Calculated properties

- orthorhombic Ga7AlP6As2 in Cmm2, No. 35, Si atom occupying an As lattice site (Si(As)), sublattice concentration 1/4: HISS calculated max. energy gap near EF 1.473 eV, calculated ε(lowest unoccupied) − ε(highest occupied) 0.000 eV, largest atomic spin magnetic moment 0.234 μB